formula  case  functional  remark  closest-approach distance at 1 eV [Å]  closest-approach distance at 3 eV [Å]  closest-approach distance at 10 eV [Å]  closest-approach distance at 30 eV [Å]  closest-approach distance at 100 eV [Å]  closest-approach distance at 300 eV [Å]
an isolated pair of neutral H and La atoms  lowest electronic state found, head-on collision, by centre-of-mass energy  scalar-relativistic Hartree-Fock  not checked against measurements  1.439  1.313  1.085  0.843  0.583  0.3748